Calculations on C on Ga's site with added H near the interface of SiO2 on the polar faces of GaN (at a depth of 3.7 Å in GaN, measured from interface 1 between its Ga face (0001) and SiO2) with TASK (remark: one site in one model; the passivant doesn't stay bonded at the defect; the same calculation in HSE06 missed its lab check) yield a thermodynamic charge transition level ε(+2/0) referenced to the GaN valence band maximum of 1.41 eV.

With DFT-HSE06, we obtain for Si on N's site with added H near the interface of Si3N4 on the polar faces of GaN (at a depth of 3.9 Å in GaN, measured from interface 1 between its Ga face (0001) and Si3N4) (remark: one site in one model; includes a wider rearrangement of the stack; its depth differs with its charge; this method missed its lab check) a thermodynamic charge transition level ε(+4/+3) referenced to the GaN valence band maximum of 1.52 eV, a thermodynamic charge transition level ε(+3/+2) referenced to the GaN valence band maximum of 1.63 eV, a thermodynamic charge transition level ε(+2/+1) referenced to the GaN valence band maximum of 2.30 eV and a thermodynamic charge transition level ε(+1/0) referenced to the GaN valence band maximum of 2.48 eV.

With HISS, we obtain for Si on Ga's site with added H near the interface of Al2O3 on GaN(0001) (3.5 Å into the GaN from interface 1, the Ga face, (0001), of GaN against Al2O3) (remark: one site in one model; a metastable level in HSE06; the passivant doesn't stay bonded at the defect; the same calculation in HSE06 missed its lab check) a thermodynamic charge transition level ε(+1/0) referenced to the GaN valence band maximum of 1.82 eV.